Task: estimate the harmonic transition-state theory on rev-vdW-DF2 result for Zn(C₂H₅)₂F(ads) → Zn(C₂H₅)₂(ads) + F(ads) on the Mo(110) surface (remark: this method missed its lab check on barriers; a bond is so stretched that an adsorbate may be little more than its pieces; the path may not begin at the reactant's pose; no saddle was found on the path).
Answer: log10 kf(200 °C) in s⁻¹ 12.9, log10 kf(300 °C) in s⁻¹ 13.0 and log10 kf(400 °C) in s⁻¹ 13.1

Task: estimate the harmonic transition-state theory on optB88-vdW//rev-vdW-DF2 result for the reaction CH2CH2CH2C* → CHCH2CH2C* + H* on Ru(0001) (remark: the same calculation in rev-vdW-DF2 missed its lab check on barriers).
Answer: log10 kf(200 °C) in s⁻¹ 9.5, log10 kf(300 °C) in s⁻¹ 10.1, log10 kf(400 °C) in s⁻¹ 10.6 and log10 of the reverse rate constant in s⁻¹ at 300 °C, per site at unit coverages 7.5